{"compound": "Ir3CoAl6", "space_group": "P3m1", "method": "PBEsol", "mean density of states in a window of roughly ±0.2 eV centred on EF [states/eV per atom]": 0.575}
{"compound": "TaNbAs2", "space_group": "Pmm2", "method": "optB88-vdW", "mean density of states in a window of roughly ±0.2 eV centred on EF [states/eV per atom]": 0.184}
{"compound": "WPtS4", "space_group": "P-6m2, No. 187", "system": "ε_biax = +2% in the (0001) plane, all other strains zero", "method": "GFN1-xTB (tight binding)", "mean density of states in a window of roughly ±0.2 eV centred on EF [states/eV per atom]": 0.601, "strain energy per atom [meV atom⁻¹]": 4.029, "half-trace of the in-plane stress tensor (compression negative) [GPa]": 2.183}
{"compound": "TiVS3Se", "space_group": "P3m1, No. 156", "system": "lattice parameters set to TiMoS3Se values", "method": "r2SCAN+rVV10", "mean density of states in a window of roughly ±0.2 eV centred on EF [states/eV per atom]": 0.144, "spin polarization ratio near the Fermi energy [%]": -17.27, "largest atomic spin magnetic moment [μB]": 1.058}
{"compound": "PtNi3SiGe3", "space_group": "Pm, No. 6", "method": "PBE", "mean density of states in a window of roughly ±0.2 eV centred on EF [states/eV per atom]": 0.298}
{"compound": "Fe3RhN", "space_group": "Pm-3m", "method": "LDA", "mean density of states in a window of roughly ±0.2 eV centred on EF [states/eV per atom]": 1.258, "spin polarization ratio near the Fermi energy [%]": -6.75, "largest atomic spin magnetic moment [μB]": 1.837}
{"compound": "B2 cobalt aluminide", "space_group": "Pm-3m, No. 221", "method": "PBE", "mean density of states in a window of roughly ±0.2 eV centred on EF [states/eV per atom]": 0.430, "⟨vF⟩ [10⁵ m/s]": 2.836}
{"compound": "SnCdO2", "space_group": "P4/nmm", "system": "on the lattice of SnZnO2", "method": "rev-vdW-DF2", "mean density of states in a window of roughly ±0.2 eV centred on EF [states/eV per atom]": 0.178}
{"compound": "PdCoGe2", "space_group": "Pmn2_1, No. 31", "method": "LDA (VWN)", "mean density of states in a window of roughly ±0.2 eV centred on EF [states/eV per atom]": 0.391}
{"compound": "Mo2Co2Ni", "space_group": "I4/mmm", "system": "+2.25% biaxial strain in the (110) plane, other dimensions held", "method": "PBEsol", "mean density of states in a window of roughly ±0.2 eV centred on EF [states/eV per atom]": 1.162, "spin polarization ratio near the Fermi energy [%]": -56.59, "largest atomic spin magnetic moment [μB]": 1.174, "strain energy per atom [meV atom⁻¹]": 18.98, "half-trace of the in-plane stress tensor (compression negative) [GPa]": 10.32}
{"compound": "CuGeSb2Se5", "space_group": "P3m1, No. 156", "method": "r²SCAN", "mean density of states in a window of roughly ±0.2 eV centred on EF [states/eV per atom]": 0.442}
{"compound": "LaFeS3", "space_group": "Pm-3m, No. 221", "method": "AM05", "mean density of states in a window of roughly ±0.2 eV centred on EF [states/eV per atom]": 0.745, "spin polarization ratio near the Fermi energy [%]": -69.16, "largest atomic spin magnetic moment [μB]": 2.204}
{"compound": "NbMo3C2N2", "space_group": "P3m1, No. 156", "system": "+3.6% isotropic strain within the (0001) plane", "method": "r²SCAN", "mean density of states in a window of roughly ±0.2 eV centred on EF [states/eV per atom]": 0.293, "strain energy per atom [meV atom⁻¹]": 55.44, "half-trace of the in-plane stress tensor (compression negative) [GPa]": 21.67}
{"compound": "ordered EuS0.5Te0.5", "space_group": "P4/mmm, No. 123", "system": "+2% [001] uniaxial strain, lateral dimensions fixed", "method": "PBE", "remark": "doubtful", "mean density of states in a window of roughly ±0.2 eV centred on EF [states/eV per atom]": 0.649, "spin polarization ratio near the Fermi energy [%]": 85.21}
{"compound": "WGeSi", "space_group": "Cm, No. 8", "system": "+1.2% uniaxial strain parallel to [100]", "method": "PBEsol", "mean density of states in a window of roughly ±0.2 eV centred on EF [states/eV per atom]": 0.171, "strain energy per atom [meV atom⁻¹]": 2.671, "stress along the uniaxial loading direction (positive for tension) [GPa]": 4.907}
{"compound": "SiAl6", "space_group": "C2/m, No. 12", "method": "PBE", "remark": "doubtful: the k-mesh, or the interpolation on it, may be too coarse", "mean density of states in a window of roughly ±0.2 eV centred on EF [states/eV per atom]": 0.389}
{"compound": "InBiOTe", "space_group": "P4/nmm", "system": "on the lattice of AgBiOTe", "method": "PBEsol", "mean density of states in a window of roughly ±0.2 eV centred on EF [states/eV per atom]": 0.443}
{"compound": "GaVS2Se2", "space_group": "P2/m, No. 10", "method": "r2SCAN+rVV10", "mean density of states in a window of roughly ±0.2 eV centred on EF [states/eV per atom]": 0.441, "spin polarization ratio near the Fermi energy [%]": 34.45, "largest atomic spin magnetic moment [μB]": 0.910}
{"compound": "Fe2Ni", "space_group": "Fd-3m", "method": "r²SCAN", "mean density of states in a window of roughly ±0.2 eV centred on EF [states/eV per atom]": 0.725, "spin polarization ratio near the Fermi energy [%]": -18.73, "largest atomic spin magnetic moment [μB]": 2.479}
{"compound": "MgAl", "space_group": "R-3m, No. 166", "method": "r²SCAN", "mean density of states in a window of roughly ±0.2 eV centred on EF [states/eV per atom]": 0.397, "⟨vF⟩ [10⁵ m/s]": 12.10}
{"compound": "TiMoAl6", "space_group": "P4/mmm, No. 123", "system": "-3.6% isotropic strain within the (001) plane", "method": "LDA", "mean density of states in a window of roughly ±0.2 eV centred on EF [states/eV per atom]": 0.273, "strain energy per atom [meV atom⁻¹]": 43.05, "half-trace of the in-plane stress tensor (compression negative) [GPa]": -14.02}
{"compound": "MnFePtPd5", "space_group": "Pmmm, No. 47", "system": "lattice parameters set to MnFePtNi5 values", "method": "PBEsol", "mean density of states in a window of roughly ±0.2 eV centred on EF [states/eV per atom]": 0.684, "spin polarization ratio near the Fermi energy [%]": -4.18, "largest atomic spin magnetic moment [μB]": 3.502}
{"compound": "AlBNSb", "space_group": "Pmm2", "system": "at 1.5 GPa", "method": "PBE+D3(BJ)", "mean density of states in a window of roughly ±0.2 eV centred on EF [states/eV per atom]": 0.239}
{"compound": "TiW6", "space_group": "Fmmm, No. 69", "method": "LDA", "mean density of states in a window of roughly ±0.2 eV centred on EF [states/eV per atom]": 0.630}